First-principles data

vacancy-compensated Al-doped Hf0.5Zr0.5O2 (monoclinic, P21/c) with 6.25% Al on cation sites and 1.56% vacancies on O sites, coherent with the (111) plane of the polar phase at +1% biaxial strain, in its own most stable orientation, one SQS supercell (Hf15Zr15Al2O63) by r2SCAN (remark: not checked against measurements; the monoclinic phase is strongly distorted) -> energy above the polar Pca2_1 film 28.1 meV per formula unit
4H-SiC, F replacing C adjacent to a C-on-Si antisite (FC–CSi), charge-state-specific ground-state geometry by HSE06 (remark: not checked against measurements) -> V_rel (q = +1, EF = VBM) -2.8 Å3, defect relaxation volume in charge state +1 at EF = E_CBM -2.4 Å3, formation energy shift per percent of tensile biaxial (001) strain, q = +1, at EF = EV -22 meV/%, strain derivative of the defect formation energy for uniaxial stress along [100] (tensile strain positive), charge state +1, EF at the VBM, minimum over defect orientations -38 meV/%, max. dE_f/dε over orientations (uniaxial stress ∥ [100], tensile ε > 0, q = +1, EF = E_VBM) 48 meV/%
the aqueous conversion of [TiF(OH)4]⁻ (trigonal bipyramidal, singlet) to [TiOF(OH)2]⁻ (tetrahedral, singlet), balanced by liquid water by r2SCAN-D4/SMD//B3LYP-D4 with no outer waters (remark: not checked against measurements) -> standard Gibbs energy change at 25 °C -6.3 kJ/mol
reaction Mo(EtCp)* → Mo(cyclo[C(CH2CH2)CHCHCHCH])* + H* on Mo(110) by rev-vdW-DF2 (remark: this method missed its lab check) -> Ea from the adsorbed reactant 0.69 eV
monoclinic HfO2 (P21/c), F replacing O adjacent to Al replacing Hf (FO–AlHf), charge +1, spin 1/2, on the O site with 3 Hf at a mean 2.08 Å, about C1 symmetry, nucleus: Hf with 7 O at 2.02 to 2.28 Å, 2.12 Å from the atom with the most spin by PBEsol on HSE06 geometries (remark: a lower, rearranged state exists; the isotropic part lacks core polarization) -> isotropic component of the ¹⁷⁷Hf hyperfine tensor -16.0 MHz, ¹⁷⁷Hf anisotropic hyperfine parameter b (A∥ = a + 2b) -0.79 MHz
cyclo[C(C(C)(CH3))CHCC(CH2)CHCH]* + O* → cyclo[C(C(C)(CH3))CCC(CH2)CHCH]* + OH* on Ru(0001) by harmonic transition-state theory on rev-vdW-DF2 (remark: this method missed its lab check on barriers; the barrier may be too low, as DFT didn't follow the whole path) -> log10 of the forward rate coefficient in s⁻¹ per surface site at 200 °C, for unit coverages of the reactants -5.2, log10 of the forward rate coefficient in s⁻¹ per surface site at 300 °C, for unit coverages of the reactants -1.9, log10 of the forward rate coefficient in s⁻¹ per surface site at 400 °C, for unit coverages of the reactants 0.4, log10 of the reverse rate constant in s⁻¹ at 300 °C, per site at unit coverages 6.2
Si-Cl acid hydrolysis of Si(SiH3)3-Cl with H3O⁺ (halogen-etched Si cluster model, aqueous), 3 extra explicit H2O, [etchant] = 1 M, associative pathway by ωB97M-V/SMD//B3LYP-D4 (remark: this method missed its lab check; probably too high, as the hydronium must stay beside the bond) -> electronic energy change on forming the reactant complex from the isolated reactants -22.7 kJ/mol, electronic energy of TS1 (Si–O bond formation) relative to the isolated reactants -11.9 kJ/mol, electronic energy ΔE of the addition intermediate referenced to the free reactants -13.4 kJ/mol, E_elec(TS2, Si–Cl breaking and H transfer) − E_elec(separated reactants) 10.3 kJ/mol, product complex (PC) electronic energy relative to infinitely separated reactants -3.9 kJ/mol
the gas-phase ion-pair formation e⁻ + CoCp(C2H4) → Co(C2H4)⁺ + Cp⁻ + e⁻ by PBE0-D3(BJ)//ωB97X-D3(BJ) (remark: not checked against measurements) -> reaction threshold energy from thermochemistry at 0 K 8.30 eV
am-Ga2O3, O atom (bonded to 4 Ga; 2.96 Å from the defect) at an O vacancy holding one H (charge +1; as H on metal; the missing O was bonded to 3 Ga; nearest metals Ga at 1.9 Å, Ga at 2.2 Å, Ga at 2.3 Å, Ga at 3.3 Å and Ga at 3.7 Å) by r2SCAN (remark: such values missed their lab check; a learned potential made the glass) -> ¹⁷O quadrupolar coupling constant C_Q 2.47 MHz, EFG tensor asymmetry 0.39
CHOH adsorbed on Ni/Si-terminated NiSi(111) by rev-vdW-DF2 -> q_Bader(ads) -1.40 e, work-function difference between the surface with and without the adsorbate, one adsorbate per 1.16 nm² -0.48 eV, wavenumber of the stiffest harmonic adsorbate mode 3471 cm^-1
Si–N bond-breaking reaction between HF2⁻ and a cluster mimicking silicon nitride (Si(NH2)F2-N(SiH3)2) under aqueous conditions, 3 additional explicit water molecules, 1 M etchant, associative pathway, not the lowest path found by r2SCAN-D4/SMD//B3LYP-D4 (remark: this method missed its lab check; ωB97M-V's Si-N barriers are far below those from measured etch rates) -> Gibbs energy of activation at 25 °C taken as the largest increase from the reactants or any preceding minimum 69.5 kJ/mol
bare (100) surface of TiN, ordered monolayer of the thiol C11H24S (R-SH → RS* + ½ H2, R = undecyl), 4.48 × 10¹⁴ molecules/cm², 2 per cell by rev-vdW-DF2 -> total number of gauche linkages in the tails 0 per cell, average number of molecule–surface bonds 2 per molecule, bond length ⟨r(S_mol–Ti_surf)⟩ 2.62 Å
gaseous AlHBr2, name: dibromohydridoaluminium by ωB97M-V//ωB97X-D3(BJ) (remark: not checked against measurements) -> electron affinity (adiabatic) 1.01 eV, anion VDE 2.08 eV
MgAl2O4 in non-crystalline form, reaction Al-O + H2O → Al-OH + H-O of one molecule with one Al-O bond, for cleavage of an individual 1.84 Å Al–O bond chosen for a low-lying transition state, target Al bearing 5 O, departing O shared by 2 Al and 1 Mg at 94° and 141° to that bond by transition-state theory on r2SCAN+rVV10 (remark: not checked against measurements; a learned potential made the glass; other bonds change too; the search is unsure in glasses with a metal; leaves out any barrier to the bond's final parting; no tunnelling or back reaction) -> base-10 logarithm of the per-bond reaction rate in s⁻¹ under equilibrium with the gas phase (p = 1 bar, T = 400 °C) 5.8, base-10 logarithm of the per-bond reaction rate in s⁻¹ under equilibrium with the gas phase (p = 1 bar, T = 900 °C) 5.4
amorphous In-Zn oxide (In:Zn = 1:1), Zn atom (bonded to 4 O; 3.32 Å from the defect) at an O vacancy (charge 0; the missing O was bonded to 2 In and 3 Zn; nearest metals Zn at 1.7 Å, In at 2.0 Å, Zn at 2.2 Å, Zn at 2.6 Å and In at 2.6 Å) by r2SCAN (remark: such values missed their lab check; a learned potential made the glass) -> ⁶⁷Zn C_Q 16.0 MHz, EFG tensor asymmetry 0.83
amorphous Ta2O5 with 4.7×10¹⁴ OH/cm², reaction O-H* + Ru(EtCp)2 → O-Ru(EtCp)* + EtCpH (Ru(EtCp)2 = bis(ethylcyclopentadienyl)ruthenium) at a full inhibitor layer of butylphosphonic acid (bound by BuPO3H2 + OH* → PC4H10O3* + H2O; 4.7 per nm²), less one molecule per cell,, 1.27 nm² surface unit cell, gas-phase pressure of 10 Pa by transition-state theory on optB88-vdW//r2SCAN+rVV10 (remark: not checked against measurements; from a constrained structure, not a true saddle; one patch of a glass that a learned potential made; the reference layer relaxed to a lower form; the slab has a lower form; with estimated vibrations) -> base-10 logarithm of the unimolecular rate constant from the adsorbed state in s⁻¹ at 250 °C -17.6
isolated Zn⁰–Hg⁰ atom pair, lowest-energy state found, classical scattering from the repulsive branch, as a function of c.m. collision energy by scalar-relativistic ωB97M-V (remark: not checked against measurements) -> transport cross section at 100 eV 4.80 Å², transport cross section at 300 eV 3.07 Å², transport cross section at 1000 eV 1.72 Å², transport cross section at 3000 eV 0.957 Å²
HfAl (Cmcm), Al interstitial (Al(i)) by r2SCAN (remark: not checked against measurements) -> effective E_f of the defect in stoichiometric material at 300 °C 3.28 eV
Co(CO)3 adsorbed on Si-terminated CoSi2(111) precovered with 2.7 Co per nm², 1.12 nm² cell by optB88-vdW//rev-vdW-DF2 (remark: the same calculation in rev-vdW-DF2 missed its lab check on clean surfaces) -> formation energy ΔEf with respect to solid cobalt and gaseous CH4, H2O and H2 2.90 eV
Cu(P(CH3)3) adsorbed on Al-terminated θ-CuAl2(001) precovered with 10.9 Al per nm², slab cell with a surface area of 1.46 nm² by r2SCAN+rVV10//rev-vdW-DF2 (remark: the same calculation in rev-vdW-DF2 missed its lab check on clean surfaces) -> formation energy ΔEf with respect to solid copper and gaseous CH4, PH3 and H2 -0.41 eV, ΔE_ads relative to the clean surface (positive = weaker adsorption) -0.50 eV
perovskite cell of 8 CaTiO3 units with 4 of its titanium atoms replaced by zirconium, one SQS realization, zero-stress geometry, s.g. P1 by r2SCAN+rVV10 (remark: not checked against measurements) -> largest deviation of O from its ideal lattice site 0.69 Å
(101) surface of α-cristobalite SiO2 with a single-silanol density of 4.9 nm⁻², etch step (*O)SiF3 + CH2F2(g) → *OCH2F + SiF4(g) (CH2F2 breaking the last Si-O back bond; once the site has reacted with 2 HF), A_cell = 1.63 nm² by HSE06-D3(BJ)//r2SCAN+rVV10 -> calculated energy gap Eg of the thin slab with its surface states prior to the reaction 7.73 eV, energy of the highest occupied state of the initial slab, referenced to vacuum -9.20 eV, vacuum-referenced lowest unoccupied eigenvalue of the slab prior to the step -1.47 eV, calculated band gap of the thin slab at the transition state, including surface states 4.02 eV, calculated electronic band gap of the thin slab model at the end of the step, including surface states, with any evolved gas removed 7.59 eV, highest occupied energy level of the slab relative to vacuum after the reaction step and removal of any gaseous product -8.90 eV
gas-phase dissociation Hf(NH2)(NMe2)⁻ → Hf(NMe2) + NH2⁻ by ωB97M-V//ωB97X-D3(BJ) (remark: not checked against measurements; more diffuse functions might bind the anion more) -> D(0 K) 3.75 eV
gaseous 4-FC6H4NH2, name: 4-fluoroaniline by binary-encounter-Bethe (BEB) theory on Hartree-Fock orbitals with an ωB97M-V threshold (remark: not checked against measurements) -> Maxwellian-averaged ionization rate coefficient at an electron temperature of 2 eV 6.2e-16 m³/s, Maxwellian-averaged ionization rate coefficient at an electron temperature of 3 eV 3.8e-15 m³/s, Maxwellian-averaged ionization rate coefficient at an electron temperature of 5 eV 2e-14 m³/s, Maxwellian-averaged ionization rate coefficient at an electron temperature of 10 eV 9.9e-14 m³/s